Simulation summary

1. ZnAl [P4/mmm], (110) surface, 7.9 Å film: HSE06 hybrid DFT (remark: doubtful) density of states within about 0.2 eV of the Fermi level 0.283 states/eV per atom
2. NiSe [#136], (110) face, slab thickness = 9.1 Å: HSE06 hybrid DFT density of states within about 0.2 eV of the Fermi level 0.592 states/eV per atom
3. SnMoSe4 [Cm], sheet, 2 layers: r2SCAN+rVV10 density of states within about 0.2 eV of the Fermi level 0.363 states/eV per atom
4. Y3PdAg2 [#123], (110) face, slab thickness = 7.5 Å: optB88-vdW density of states within about 0.2 eV of the Fermi level 0.896 states/eV per atom
5. rhombohedral Ni3Se2, (10-10) face, slab thickness = 5.1 Å: r2SCAN meta-GGA density of states within about 0.2 eV of the Fermi level 0.864 states/eV per atom
6. TaNbN [#11], (001) face, slab thickness = 10.8 Å: r2SCAN meta-GGA density of states within about 0.2 eV of the Fermi level 0.691 states/eV per atom
7. Mg2Sc3Ni2, film with its surfaces parallel to the (110) planes, ~11 Å thick, indexed on the ordered crystal's axes, outermost Mg replaced by Li: r2SCAN meta-GGA density of states within about 0.2 eV of the Fermi level 0.771 states/eV per atom, spin polarisation near the Fermi level 10.48 %, largest spin moment on one atom 0.594 μB
8. Sb3Te2Se2 [#12], (010) face, slab thickness = 10.7 Å: GGA-PBEsol density of states within about 0.2 eV of the Fermi level 0.297 states/eV per atom
9. Rh5Al, film with its surfaces parallel to the (101) planes, slab thickness ca. 11 Å, Miller indices {331} referred to the underlying cubic lattice: GGA-PBEsol density of states within about 0.2 eV of the Fermi level 1.244 states/eV per atom
10. RhPd [#156], (11-20) face, slab thickness = 8.1 Å: r2SCAN meta-GGA density of states within about 0.2 eV of the Fermi level 1.584 states/eV per atom
11. W2P3 [C2/m], (100) surface, 10.4 Å film: DFT-LDA density of states within about 0.2 eV of the Fermi level 0.441 states/eV per atom
12. Au3GaSn [#11], (010) face, slab thickness = 6.3 Å: HSE06 hybrid DFT (remark: doubtful) density of states within about 0.2 eV of the Fermi level 0.293 states/eV per atom
13. IrNi3 [#123], (110) face, slab thickness = 11.0 Å: DFT-LDA density of states within about 0.2 eV of the Fermi level 1.896 states/eV per atom, spin polarisation near the Fermi level -19.43 %, largest spin moment on one atom 0.474 μB
14. BaLaTe2 [R-3m], (11-20) surface, 11.6 Å film: rMS-RPBEl (remark: doubtful) density of states within about 0.2 eV of the Fermi level 0.525 states/eV per atom
15. SrRuGe3 [#107], (100) face, slab thickness = 6.6 Å: r2SCAN meta-GGA density of states within about 0.2 eV of the Fermi level 0.542 states/eV per atom
16. CaLaIrCu [#38], (010) face, slab thickness = 10.1 Å: BEEF-vdW density of states within about 0.2 eV of the Fermi level 0.701 states/eV per atom
17. Pd3Au3Cu2 [#71], (100) face, slab thickness = 9.8 Å: r2SCAN+SOC density of states within about 0.2 eV of the Fermi level 0.450 states/eV per atom
18. ZrAuCu, (100) film, about 8 Å thick, with Pt for the outermost Au: WC density of states within about 0.2 eV of the Fermi level 0.897 states/eV per atom, spin polarisation near the Fermi level 0.91 %, largest spin moment on one atom 0.046 μB
19. TiTaIr2 [#123], (110) face, slab thickness = 8.2 Å: DFT-LDA density of states within about 0.2 eV of the Fermi level 0.873 states/eV per atom
20. BaNbRhAs2 [#119], (100) face, slab thickness = 8.2 Å: GGA-PBEsol density of states within about 0.2 eV of the Fermi level 0.741 states/eV per atom
21. Ru2CoAl3 [#129], (100) face, slab thickness = 8.3 Å: HSE06 hybrid DFT density of states within about 0.2 eV of the Fermi level 0.352 states/eV per atom
22. CaLaNi4Ge2 [#187], (11-20) face, slab thickness = 4.1 Å: r2SCAN+rVV10 density of states within about 0.2 eV of the Fermi level 0.834 states/eV per atom
23. BiTeSe4 [#2], freestanding sheet, 2L: r2SCAN+D3(BJ) (remark: doubtful: the cells may differ in a second way, such as a distortion that only some of them made, so their differences needn't come from the stated change) density of states within about 0.2 eV of the Fermi level 0.455 states/eV per atom
24. Pt3Au2Cu4 [#12], (100) face, slab thickness = 8.0 Å: HSE12s+SOC density of states within about 0.2 eV of the Fermi level 0.298 states/eV per atom
25. Mn2Ge, film with its surfaces parallel to the (10-10) planes, thickness ≈ 14 Å, Ti substituted for the outermost Mn: BEEF-vdW density of states within about 0.2 eV of the Fermi level 0.932 states/eV per atom, spin polarisation near the Fermi level -19.61 %, largest spin moment on one atom 2.506 μB
26. Ti4AlGeN2 [#187], (11-20) face, slab thickness = 6.0 Å: r2SCAN meta-GGA density of states within about 0.2 eV of the Fermi level 0.531 states/eV per atom
27. BaPdP [#109], (110) face, slab thickness = 12.4 Å: GGA-PBEsol density of states within about 0.2 eV of the Fermi level 0.535 states/eV per atom
28. CaLa2Pd [#62], (001) face, slab thickness = 9.6 Å: vdW-DF3-opt1 density of states within about 0.2 eV of the Fermi level 1.401 states/eV per atom
29. Zr2Rh2Ag [#127], (100) face, slab thickness = 11.2 Å: SCAN+rVV10 (remark: doubtful) density of states within about 0.2 eV of the Fermi level 0.799 states/eV per atom
30. LaYBi [I4/mmm]: HSE06 hybrid DFT density of states within about 0.2 eV of the Fermi level 0.820 states/eV per atom
31. Hf3SiC [#63]: r2SCAN meta-GGA density of states within about 0.2 eV of the Fermi level 0.465 states/eV per atom
32. Mg2Sc3Cu [P4/mmm]: GGA-PBEsol density of states within about 0.2 eV of the Fermi level 1.009 states/eV per atom